r2SCAN predicts that VHfB4 [Pmma] (2 + 2 superlattice) has an electron-phonon coupling constant λ of 0.627 and an electrons' mean free path at 300 K of 4.524 nm. PBEsol predicts that PdAu [Pmma] (on the lattice of AuAg) has an electron-phonon coupling constant λ of 0.197 and an electrons' mean free path at 300 K of 18.91 nm. PBEsol gives GaCaSi [Imma] an electron-phonon coupling constant λ of 0.466 and an electrons' mean free path at 300 K of 8.707 nm. r2SCAN gives ordered Hf0.5Ti0.5MoN [Pm] (on the lattice of HfZr2TiN2) (remark: doubtful) an electron-phonon coupling constant λ of 1.151 and an electrons' mean free path at 300 K of 1.249 nm. r2SCAN gives AuSr2Ge [Amm2] an electron-phonon coupling constant λ of 0.459 and an electrons' mean free path at 300 K of 4.471 nm. PBEsol gives CuAg [Pm-3m] (on the lattice of PdCu) an electron-phonon coupling constant λ of 0.192 and an electrons' mean free path at 300 K of 36.22 nm. r2SCAN gives GaRhRuGe [F-43m] an electron-phonon coupling constant λ of 0.157 and an electrons' mean free path at 300 K of 16.21 nm. r2SCAN predicts that AlGa2N2P [P3m1] (+1% biaxial strain in the (11-20) plane) (remark: doubtful) has an electron-phonon coupling constant λ of 0.163 and an electrons' mean free path at 300 K of 41.10 nm. r2SCAN predicts that Ti2ScN3 [Immm] has an electron-phonon coupling constant λ of 0.556 and an electrons' mean free path at 300 K of 4.893 nm. r2SCAN predicts that AgPdZrMg [F-43m] has an electron-phonon coupling constant λ of 0.691 and an electrons' mean free path at 300 K of 3.015 nm. r2SCAN predicts that Zr4N3 [Cmmm] (on the lattice of Ti4N3) has an electron-phonon coupling constant λ of 0.540 and an electrons' mean free path at 300 K of 6.767 nm. r2SCAN gives FeB-type titanium monosilicide (+1% biaxial strain in the (001) plane) an electron-phonon coupling constant λ of 0.127 and an electrons' mean free path at 300 K of 14.67 nm. PBEsol gives RhPt3 [Pmmm] an electron-phonon coupling constant λ of 0.538 and an electrons' mean free path at 300 K of 4.494 nm. r2SCAN gives CsCl-type LaMg an electron-phonon coupling constant λ of 0.632 and an electrons' mean free path at 300 K of 2.903 nm. r2SCAN predicts that MoW2TaP4 [Amm2] has an electron-phonon coupling constant λ of 0.306 and an electrons' mean free path at 300 K of 8.033 nm. r2SCAN gives TaTi3Si2Ge2 [Pm] an electron-phonon coupling constant λ of 0.392 and an electrons' mean free path at 300 K of 5.163 nm. PBEsol gives Cu3Ni [Cmmm] an electron-phonon coupling constant λ of 0.093 and an electrons' mean free path at 300 K of 30.11 nm. r2SCAN predicts that MoW2Nb3 [Amm2] has an electron-phonon coupling constant λ of 0.294 and an electrons' mean free path at 300 K of 13.23 nm. r2SCAN gives B2 CuPd [Pm-3m] an electron-phonon coupling constant λ of 0.100 and an electrons' mean free path at 300 K of 34.44 nm. r2SCAN predicts that AuMgSr2 [Amm2] has an electron-phonon coupling constant λ of 0.320 and an electrons' mean free path at 300 K of 7.652 nm. r2SCAN gives Mo5Sc [Cmmm] an electron-phonon coupling constant λ of 0.285 and an electrons' mean free path at 300 K of 12.13 nm. r2SCAN gives AuCu2 [Cmcm] an electron-phonon coupling constant λ of 0.203 and an electrons' mean free path at 300 K of 25.25 nm. PBEsol predicts that Sr2Ag3 [Immm] (on the lattice of Sr2Pd3) has an electron-phonon coupling constant λ of 0.251 and an electrons' mean free path at 300 K of 10.34 nm. r2SCAN gives Ge3C [P3m1] (-0.8% biaxial strain in the (10-10) plane) an electron-phonon coupling constant λ of 0.293 and an electrons' mean free path at 300 K of 8.721 nm. r2SCAN gives GaAgCa2 [Fm-3m] an electron-phonon coupling constant λ of 0.446 and an electrons' mean free path at 300 K of 6.472 nm. r2SCAN predicts that PdNb3 [Pm-3n] (remark: doubtful) has an electron-phonon coupling constant λ of 1.784 and an electrons' mean free path at 300 K of 1.014 nm. r2SCAN predicts that Pd7Y [Fm-3m] has an electron-phonon coupling constant λ of 0.194 and an electrons' mean free path at 300 K of 13.26 nm. r2SCAN gives PdGe2 [Pnnm] an electron-phonon coupling constant λ of 0.469 and an electrons' mean free path at 300 K of 7.347 nm. r2SCAN gives Ta5W3 [Cmmm] an electron-phonon coupling constant λ of 0.572 and an electrons' mean free path at 300 K of 6.370 nm. r2SCAN gives Pt2Mo-type Ni2Mo an electron-phonon coupling constant λ of 0.378 and an electrons' mean free path at 300 K of 5.722 nm. r2SCAN predicts that dititanium nitride [Cmcm] has an electron-phonon coupling constant λ of 0.262 and an electrons' mean free path at 300 K of 8.786 nm. r2SCAN gives Nb3Cu [Cmmm] an electron-phonon coupling constant λ of 0.616 and an electrons' mean free path at 300 K of 4.683 nm.